tetragonal MgHgSiGeP4 [No. 82]
functional: PET-MAD-S 1.6+D3(BJ) (machine-learned potential)
C44: 48.56 GPa
highest Γ-point phonon frequency of the simulation cell: 465.0 cm-1
MgHgSi2P4–MgHgGe2P4 mixing energy (I-4 endmembers as reference): -0.960 meV per atom
Poisson's ratio from the Hill-averaged bulk and shear moduli: 0.291
vL (polycrystal): 5.315 km s⁻¹
transverse acoustic velocity vT in polycrystalline form: 2.883 km s⁻¹

AlLaZnIn2 [I-4m2], on the lattice of MgLaZnIn2
functional: PBEsol
product of resistivity and electron mean free path along the c direction: 16.85 10⁻¹⁶ Ω m²

La4Ga2SiGe5 [C2]
functional: r2SCAN
remark: doubtful: the cell and its end members may not have kept one structure
La2GaSi3–La2GaGe3 mixing energy (Imm2 endmembers as reference): -0.777 meV per atom

monoclinic Mg2CdZnO4 [No. 8], -0.5% biaxial strain in the (001) plane
functional: PBEsol
low-frequency dielectric constant: 8.2

Mg2Al2Te4Se [P-3m1], -0.5% uniaxial strain along [1-100]
functional: HSE06+D3
lattice parameter a: 4.116 Å
c-axis length: 17.30 Å
crystallographic density Dx: 4.513 g/cm3
mean nearest-neighbor separation: 2.646 Å
shortest Se–neighbor distance in the first coordination shell: 2.821 Å
longest Se bond length in the first coordination shell: 2.833 Å

Ag2ScGaSSe3 [P1]
functional: SG4
remark: doubtful
me*: 0.79 m0

orthorhombic Mg2VAs3 [No. 36]
functional: PET-OMAD-S (machine-learned potential)
mean atomic volume: 24.8 Å3/atom

rhombohedral PbCd5Te5S [No. 146]
functional: PBEsol
remark: doubtful: the gap is so narrow that the bands may be crossed or inverted
calculated band-gap energy: 0.13 eV

GeSi7 [Cm], -2.4% biaxial strain in the (001) plane, other dimensions held
functional: r2SCAN
remark: without LO-TO splitting
highest-frequency Γ mode without LO–TO splitting: 538 cm-1

BaPb3Te4 [Cmmm]
functional: HSE06
calculated lowest direct bandgap: 1.539 eV

monoclinic TaMnS4 [No. 10]
functional: v2-sregTM
net magnetization: 0.59 Bohr magnetons per atom

orthorhombic La2LuNi2 [No. 65]
functional: MACE-MPA-0 (machine-learned potential)
mean atomic volume: 24.4 Å3/atom

orthorhombic In2Se [No. 63], on the lattice of In2Te
functional: r2SCAN+SOC
DOS near EF (about ±0.2 eV): 0.284 states/eV per atom

rock-salt BaSe [No. 225]
functional: optB88-vdW
calculated band-gap energy: 2.35 eV
experiment: band gap = 3.42 eV (NaCl structure, 2 K, indirect, X-Gamma)

orthorhombic Sc2O [No. 70]
functional: r2SCAN
mean atomic volume: 15.5 Å3/atom

cubic LiBeP [No. 216]
functional: QSGW
calculated lowest direct bandgap: 4.195 eV

Pd5Ag3 [Cmmm]
functional: AM05
DOS near EF (about ±0.2 eV): 0.858 states/eV per atom

cubic Al4As3Bi [No. 215], on the lattice of Ga4As3Bi
functional: GW (G0W0@r2SCAN)
calculated lowest direct bandgap: 1.140 eV

monoclinic La2TaNbO8 [No. 8]
functional: r2SCAN
mean atomic volume: 13.7 Å3/atom

trigonal CsSiO6I [No. 149]
functional: PBEsol+D3
me*: 0.64 m0

Ca2ZrSnN4 [P2/m], at 4 GPa
functional: PBEsol
mean atomic volume: 12.8 Å3/atom

triclinic CsKSb2STe2Se [No. 1]
functional: AM05
mean atomic volume: 40.5 Å3/atom

trigonal Sn3S2Te4 [No. 156], on the lattice of Zr3S2Te4
functional: rVV10
remark: without LO-TO splitting
highest-frequency Γ mode without LO–TO splitting: 261 cm-1

SnGe3 [P3m1]
functional: PBEsol
DOS near EF (about ±0.2 eV): 0.099 states/eV per atom